First-principles data

| Compound | Space group | Method | Remark | Mixing energy relative to Cd₃HgSb₄As₄ and Cd₃HgSb₄P₄ in the R3m structure [meV atom⁻¹] |
|---|---|---|---|---|
| monoclinic Cd₃HgSb₄AsP₃ | No. 8 | rSCAN | doubtful: it includes the strain energy of another functional's geometry | 2.919 |
| Cd3HgSb4As3P | R3m | rSCAN | doubtful: it includes the strain energy of another functional's geometry | 3.949 |